First-principles data

HSE06 gives an O vacancy with added N near the interface of orthorhombic HfO2(100) on amorphous SiO2 (0.7 Å into the orthorhombic HfO2 from interface 1) (remark: one site in one model; not checked against measurements) an E<sub>bind</sub> of N (isolated-atom reference, positive = stable against loss of the atom), same charge +1 with and without the atom of 4.03 eV, an E<sub>bind</sub> of N (isolated-atom reference, positive = stable against loss of the atom), same charge 0 with and without the atom of 6.08 eV and a binding energy (positive if bound) relative to a free N atom (Fermi level at the CBM of orthorhombic HfO2) of 9.17 eV.
r2SCAN predicts that V_O with added N near the a-SiO<sub>2</sub>/a-InGaZnO<sub>4</sub> interface (model 2) (1.2 Å into the a-InGaZnO<sub>4</sub> from interface 1) (remark: one site in one model; the defect moves or rebonds away from this site; a nearby site is lower; a lower state of another sort isn't counted; a lower structure may be missing; an unsure charge correction; its depth differs with its charge; not checked against measurements) has a N binding energy with E<sub>F</sub> at midgap of a-InGaZnO<sub>4</sub> (free-atom reference, positive = bound) of 3.66 eV.
HISS gives a V_O–N complex near the a-Al<sub>2</sub>O<sub>3</sub>/1L-MoS<sub>2</sub> interface (1.5 Å into the a-Al<sub>2</sub>O<sub>3</sub> from interface 1) (remark: one site in one model; includes a wider rearrangement of the stack; a lower structure may be missing; not checked against measurements) an E<sub>bind</sub> (free N atom reference, >0 = bound), E<sub>F</sub> at midgap of single-layer MoS<sub>2</sub> of 1.73 eV and an E<sub>bind</sub> (free N atom reference, >0 = bound), E<sub>F</sub> = E<sub>CBM</sub> of single-layer MoS<sub>2</sub> of 3.87 eV.
r2SCAN predicts that an O vacancy with added N near the interface of amorphous ZrO2 on amorphous Al2O3 (0.1 Å into the amorphous Al2O3 from interface 1) (remark: one site in one model; not checked against measurements) has an E<sub>bind</sub> of N (isolated-atom reference, positive = stable against loss of the atom), same charge +1 with and without the atom of 4.80 eV, an E<sub>bind</sub> of N (isolated-atom reference, positive = stable against loss of the atom), same charge 0 with and without the atom of 6.43 eV and a binding energy with respect to atomic N (positive = exothermic binding) at E<sub>F</sub> = E<sub>C</sub> of amorphous ZrO<sub>2</sub> of 8.82 eV.
HISS gives an N-decorated regular C-C bond near the interface of SiO<sub>2</sub> on polar 4H-SiC faces, model 4 (in the 4H-SiC, 1.1 Å away from interface 1 with SiO<sub>2</sub>, Si face (0001)) (remark: one site in one model; the defect moves or rebonds away from this site; the passivant doesn't stay bonded at the defect; includes a wider rearrangement of the stack; not checked against measurements) an E<sub>bind</sub> of N (isolated-atom reference, positive = stable against loss of the atom), same charge +1 with and without the atom of 6.09 eV and a N binding energy E<sub>B</sub> w.r.t. the free atom in the p-type limit (E<sub>F</sub> at the VBM of 4H-SiC, positive means bound) of 4.87 eV.
HSE06 gives oxygen-vacancy–nitrogen complex near the interface of an amorphous Al<sub>2</sub>O<sub>3</sub> film on amorphous InGaZnO<sub>4</sub> (1.4 Å into the a-Al<sub>2</sub>O<sub>3</sub> from interface 2) (remark: one site in one model; a nearby site is lower; a lower state of another sort isn't counted; a lower structure may be missing; the passivant doesn't stay bonded at the defect; includes a wider rearrangement of the stack; an unsure charge correction; not checked against measurements) a N binding energy with E<sub>F</sub> at the valence band edge of a-InGaZnO<sub>4</sub> (free-atom reference, positive = bound) of 7.19 eV and a N binding energy with E<sub>F</sub> at midgap of a-InGaZnO<sub>4</sub> (free-atom reference, positive = bound) of 3.26 eV.
HSE06 predicts that oxygen-vacancy–nitrogen complex near the interface of an amorphous Al<sub>2</sub>O<sub>3</sub> film on amorphous InGa<sub>3</sub>Zn<sub>2</sub>O<sub>8</sub> (1.2 Å into the a-Al<sub>2</sub>O<sub>3</sub> from interface 1) (remark: one site in one model; a nearby site is lower; a lower state of another sort isn't counted; includes a wider rearrangement of the stack; a lower structure may be missing; the passivant doesn't stay bonded at the defect; an unsure charge correction; not checked against measurements) has a N binding energy with E<sub>F</sub> at midgap of a-InGa<sub>3</sub>Zn<sub>2</sub>O<sub>8</sub> (free-atom reference, positive = bound) of 2.48 eV.